{"compound": "a-Si3N4 surface at coverages of 4.3 nm⁻² for NH2 and 4.3 nm⁻² for NH", "system": "C atom (in C6O6W; bonded to O and W; 4.3 Å above the adsorbate-free surface's top heavy atom) of reacted W(CO)6 (inserted into a surface Si-N bond), surface concentration Γ = 0.86 nm⁻²", "method": "r²SCAN+rVV10", "remark": "one small patch, and a learned potential made the glass; the surface is metastable, as it has a lower form; other products may be lower", "internuclear distance of the carbon-oxygen bond [Å]": 1.15, "internuclear distance of the carbon-tungsten bond [Å]": 2.03}
{"compound": "the gas-phase dissociative electron attachment e⁻ + Hguan → guan + H⁻", "system": "parent molecule: N,N'-diisopropyl-N'',N''-dimethylguanidine, guan: the neutral radical of the N,N'-diisopropyl-2-dimethylamidoguanidinato ligand", "method": "ωB97M-V//ωB97X-D3(BJ)", "remark": "not checked against measurements", "thermochemical reaction threshold ΔE(0 K) [eV]": 3.37}
{"compound": "In2O3 (amorphous)", "system": "O atom (bonded to 4 In at 2.18 to 2.33 Å) (the lower in coupling of 2 such), quenched structure 1, no defects", "method": "LAK on r²SCAN geometries", "remark": "such values missed their lab check; a learned potential made the glass; the sign means little, as η is near 1", "¹⁷O quadrupole coupling C_Q (eQV_zz/h) [MHz]": -2.41}
{"compound": "gas-phase addition of HCHO to WO2Cl2 to form W(HCOO)(OH)Cl2", "method": "PBE0-D3(BJ)//ωB97X-D3(BJ)", "remark": "not checked against measurements; strong spin-orbit coupling is left out", "ΔH_TS (298 K, singlet, step 2 of 2, vs. separated reactants) [kJ/mol]": 184.5}
{"compound": "gas-phase association complex of Al(CH3)3 and cyclo-(OSiH2OSiH2OSiH2OSiH2) preceding formation of Al(OSiH2OSiH2OSiH2OSiH2CH3)(CH3)2", "system": "singlet; second reactant: a molecular model of a siloxane ring of four Si; surface modeled: silica", "method": "ωB97M-V//ωB97X-D3(BJ)", "remark": "not checked against measurements", "ΔH_298 with respect to the isolated reactants [kJ/mol]": -59.6}
{"compound": "clean Ir(111)", "system": "N atom (in C4H10NSi; bonded to 2 C and Si) of reacted SiH3(NEt2) (split into C4H10NSi (on Ir) and 3 × H (on Ir)), surface concentration Γ = 0.98 nm⁻²", "method": "RPBE ΔSCF on r²SCAN+rVV10 geometries", "remark": "its lab check passed, but had no case like this; other products may be lower", "nitrogen 1s electron binding energy below the Fermi level after calibration against a single experimental peak [eV]": 398.22}
{"compound": "an extra Al atom in silicon-rich hydrogenated amorphous silicon nitride (SiN:H) with 13% H", "system": "charge +1, Fermi level at mid-gap, mean over cells' lowest sites", "method": "DD-PBE0 on r²SCAN geometries", "remark": "not checked against measurements; the glass is a bond-switching model", "E_sol (ref. free Al atom) [eV]": -3.06}
{"compound": "O vacancy with added Cl near the amorphous HfO2/amorphous In2O3 interface", "system": "0.6 Å into the a-In2O3 from interface 1", "method": "HSE06", "remark": "one site in one model", "total spin magnetisation in charge state +1 [Bohr magnetons]": 0.00, "length of the shortest bond formed by the Cl atom, with In, charge state +1 [Å]": 2.495, "IAO atomic charge of Cl for the defect in charge state +1 [e]": -0.22}
{"compound": "gas-phase dissociative electron attachment e⁻ + Ir(MeCp)(cod) → Ir(cod) + MeCp⁻", "system": "cod: 1,5-cyclooctadiene", "method": "ωB97M-V//ωB97X-D3(BJ)", "remark": "not checked against measurements", "thermochemical reaction threshold ΔE(0 K) [eV]": 3.45}
{"compound": "breaking of the germanium-germanium bond in GeH2(OH)-GeH3 (a molecular model of germanium) by the OH⁻ ion in water", "system": "associative attack at 1 molar etchant, with 3 more water molecules included explicitly", "method": "r²SCAN-D4/SMD//B3LYP-D4", "remark": "this method missed its lab check; ωB97M-V's barriers for Ge and SiGe are far above those from measured etch rates", "Gibbs free energy barrier at 25 °C (largest rise from the reactants or any preceding minimum) [kJ/mol]": 69.7, "log10(k_Eyring/s⁻¹) per bond at 25 °C with 1 mol/L etchant": 0.6}
{"compound": "HCHO adsorbate on a substrate-free MoS2 monolayer", "system": "undissociated, 0.72 molecules/nm²", "method": "HSE06-D3//r²SCAN+rVV10", "remark": "not checked against measurements", "adsorption energy E_ads (negative = exothermic) [eV]": -0.23}
{"compound": "amorphous InGaZnO4 cooled from the melt at 3 K/ps", "system": "Ga atom (bonded to 5 O; 3.67 Å from the defect) at interstitial H (charge -1; as H on metal; nearest metals Zn at 1.6 Å, Ga at 2.0 Å, Zn at 2.2 Å, Zn at 2.8 Å and Ga at 2.9 Å)", "method": "r2SCAN", "remark": "not checked against measurements; a learned potential made the glass; usually not the lowest form at this charge; without the cell's charged background, about 0.2 eV higher per unit of positive charge; with the core hole its sign may differ", "ΔE_B(Ga 1s, initial state) with respect to the pristine-film Ga average [eV]": 0.18, "initial-state Ga 1s core-level binding energy shift relative to the same atom in the defect-free structure [eV]": 0.26}